PBEsol predicts that hexagonal Al4SiC4 (under uniaxial strain of +2.25% in the [11-20] direction) has an energy relative to the unstrained cell of 5.353 meV/atom and a uniaxial stress, positive in tension of 6.701 GPa.
PET-OMat-S+D3(BJ) (machine-learned potential) gives In3GaSe2S2 in R3m (+2% biaxial strain in the (0001) plane, other dimensions held) an energy relative to the unstrained cell of 6.220 meV/atom and a mean in-plane stress, positive in tension of 1.844 GPa.
PET-MAD-S 1.6+D3(BJ) (machine-learned potential) predicts that SrMg2P2 in P-3m1 (under uniaxial strain of +0.8% in the [0001] direction) has an energy relative to the unstrained cell of 0.455 meV/atom and a uniaxial stress, positive in tension of 0.770 GPa.
r2SCAN gives InGaAl4N3P3 in Cm (under uniaxial strain of +3% in the [100] direction) an energy relative to the unstrained cell of 7.511 meV/atom and a uniaxial stress, positive in tension of 5.100 GPa.